Simulation summary

zinc-blende gallium monoarsenide (F-43m), Si–N defect pair (Si_{Ga}–N_{As}), charge 0, spin 1/2, about Cs symmetry, nucleus: As with 1 Si at 2.45 Å and 3 Ga at 2.48 to 2.51 Å, 2.45 Å from the atom with the most spin, mean of 2 alike
functional: HSE06 hybrid DFT
remark: this charge is never the stable one; probably depends on the cell's size; rough, as it's sensitive to the k-mesh; the isotropic part lacks core polarization; in a test radical the isotropic part was over 25% off the all-electron value
⁷⁵As principal hyperfine coupling constant of smallest magnitude: 118 MHz
intermediate-magnitude principal value of the ⁷⁵As hyperfine tensor: 123 MHz
⁷⁵As hyperfine principal component Azz (largest in magnitude): 138 MHz

α-quartz silicon(IV) oxide (P3221), Ga–As defect pair (Ga_{Si}–As_{Si}), charge -1, spin 1/2, about C1 symmetry, nucleus: As with 4 O at 1.69 to 1.88 Å, part of the defect and with the most spin
functional: HSE06 hybrid DFT
remark: this charge is never the stable one; the isotropic part lacks core polarization; in a test radical the isotropic part was over 25% off the all-electron value
⁷⁵As principal hyperfine coupling constant of smallest magnitude: 3926 MHz
intermediate-magnitude principal value of the ⁷⁵As hyperfine tensor: 3973 MHz
⁷⁵As hyperfine principal component Azz (largest in magnitude): 4220 MHz